Computed values

formula & system & theory & remark & binding energy of occupied level 11 counted down from the HOMO, degenerate levels counted once [eV] & binding energy of occupied level 12 counted down from the HOMO, degenerate levels counted once [eV] \\
\hline
gaseous GeF2(NH2)2 & name: diaminodifluorogermane & G0W0@ωB97X-D3(BJ)//ωB97X-D3(BJ) & not checked against measurements & 27.6 & 36.3 \\